rVV10 run on Al3Np in Pm-3m, #221, neutral Np vacancy, supercell size: 32 atoms, chemical potential limit: Al-rich finished: ΔEf = 1.7 eV
MS0 run on Pt5W in Cmmm, #65, neutral Pt vacancy (site 2 of 3), supercell size: 36 atoms, chemical potential limit: Pt-rich (remark: doubtful: it includes the strain energy of another functional's geometry) finished: ΔEf = 1.5 eV
GGA-PBEsol run on Rb2Si2Se5 in C2/c, #15, neutral Se vacancy (site 6 of 6), 36-atom supercell, referenced to the pure elements finished: ΔEf = 1.3 eV
HSE06 run on NiScLaS3 in P21/m, #11, neutral S self-interstitial, 24-atom supercell, referenced to the pure elements (remark: doubtful: it includes the strain energy of another functional's geometry) finished: ΔEf = 0.5 eV
r2SCAN+rVV10 run on Ni8YCa3 in Cm, #8, neutral Ca vacancy (next to 3 Ca, 12 Ni and 1 Y), 36-atom supercell, referenced to the pure elements finished: ΔEf = 0.9 eV
PET-OMAD-S (machine-learned potential) run on V2Zr3C5 in R-3m, #166, neutral C vacancy (next to 6 V), 40-atom supercell, referenced to the pure elements finished: ΔEf = 0.1 eV
vdW-DF run on TaPtTe5 in Cmcm, neutral H interstitial, 42-atom cell, from the pure elements (remark: doubtful: it includes the strain energy of another functional's geometry) finished: ΔEf = 1.1 eV
GGA-PBEsol run on Ni3CrTe4 in P-43m, #215, neutral Te vacancy, 32-atom supercell, referenced to the pure elements finished: ΔEf = 3.0 eV
GGA-PBEsol run on PdAuIn4 in P4/mmm, neutral Pd-on-Au antisite, 24-atom cell, from the pure elements finished: ΔEf = -0.5 eV
GGA-PBEsol run on Al3NiHf2 in R-3m, #166, neutral Hf vacancy, 24-atom supercell, referenced to the pure elements finished: ΔEf = 2.7 eV
r²SCAN run on Y2SiSe in P4/mmm, neutral Y vacancy (next to 4 Se and 2 Si), 32-atom cell, from the pure elements finished: ΔEf = 4.2 eV
SOGGA run on Ta3S2 in I4/mmm, #139, neutral interstitial C atom, 25-atom supercell, referenced to the pure elements (remark: doubtful: it includes the strain energy of another functional's geometry) finished: ΔEf = 1.6 eV
r²SCAN run on Pd2Ta3 in I4/mmm, #139, neutral Ta vacancy (next to 2 Pd and 12 Ta), supercell size: 25 atoms, chemical potential limit: Pd-rich finished: ΔEf = 2.8 eV
optB88-vdW run on Zn4CdS5 in Cm, #8, neutral interstitial H atom, 30-atom supercell, referenced to the pure elements (remark: doubtful: it includes the strain energy of another functional's geometry) finished: ΔEf = 2.4 eV
PET-OMAD-S (machine-learned potential) run on In4CuAg in Cccm, #66, neutral In vacancy (site 2 of 2), 36-atom supercell, referenced to the pure elements finished: ΔEf = 0.7 eV
PET-OMat-S (machine-learned potential) run on Zn8S5Se2Te in P3m1, #156, neutral Se vacancy (site 1 of 2), 48-atom supercell, referenced to the pure elements finished: ΔEf = 3.4 eV